DFT results

1. Ti2CO (R-3m): PBEsol c33 413.7 GPa, c44 153.9 GPa
2. IrPd (P4/mmm): PBE c33 340.9 GPa, c44 146.4 GPa, Poisson's ratio (Hill) 0.304, isotropic aggregate VP 4.942 km/s, polycrystalline transverse sound velocity 2.622 km/s, θD^el 355.5 K
3. ordered AlS₀.₅Se₀.₅ (P6̄m2): r2SCAN+D4 c33 30.60 GPa, c44 7.41 GPa, highest phonon frequency at q = 0 for the cell used in the calculation 485.5 cm-1
4. ordered Mg₀.₇₅Zn₀.₂₅I₂ (P3̄m1): rev-vdW-DF2 c33 22.99 GPa, c44 5.65 GPa, highest phonon frequency at q = 0 for the cell used in the calculation 255.9 cm-1, excess enthalpy over a mechanical mixture of P3̄m1 MgI₂ and P3̄m1 ZnI₂ 3.459 meV atom⁻¹, Poisson's ratio (Hill) 0.266
5. TaHf₂C₃ (P3̄m1): PBEsol c33 540.8 GPa, c44 235.1 GPa, Poisson's ratio (Hill) 0.199, isotropic aggregate VP 6.505 km/s, polycrystalline transverse sound velocity 3.989 km/s, θD^el 576.8 K
6. ordered Ta₀.₅Nb₀.₅N (P6̄m2): PBEsol c33 837.0 GPa, c44 246.1 GPa
7. WC-type tantalum(IV) carbide: PBEsol c33 790.0 GPa, c44 88.22 GPa
8. tantalum heminitride (Ta₂N) (P3̄1m): PBE c33 472.1 GPa, c44 165.7 GPa
9. InScO₃ (R3c): PBEsol c33 230.7 GPa, c44 71.37 GPa, Poisson's ratio (Hill) 0.323, isotropic aggregate VP 6.891 km/s, polycrystalline transverse sound velocity 3.524 km/s, θD^el 512.0 K
10. InGaAlAs3 (P3m1): PBEsol c33 130.4 GPa, c44 30.83 GPa
11. Li5Al4 (P-3m1): PBEsol c33 106.0 GPa, c44 34.40 GPa
12. ZnPd₂La (P6₃/mmc): PBEsol c33 124.7 GPa, c44 30.78 GPa, Poisson's ratio (Hill) 0.349, isotropic aggregate VP 3.974 km/s, polycrystalline transverse sound velocity 1.914 km/s, θD^el 237.2 K
13. PdPtTe2 (P-3m1): PBEsol c33 183.6 GPa, c44 18.81 GPa, Poisson's ratio (Hill) 0.415, isotropic aggregate VP 3.776 km/s, polycrystalline transverse sound velocity 1.438 km/s, θD^el 175.5 K
14. ordered TiSi₀.₅Ge₀.₅ (P6̄m2): PBEsol c33 217.8 GPa, c44 110.8 GPa
15. TaP (P-6m2): PBE c33 426.4 GPa, c44 201.1 GPa
16. NbTa₂P₃ (P6̄2m): PBEsol c33 438.5 GPa, c44 210.4 GPa, Poisson's ratio (Hill) 0.243, isotropic aggregate VP 6.284 km/s, polycrystalline transverse sound velocity 3.662 km/s, θD^el 484.6 K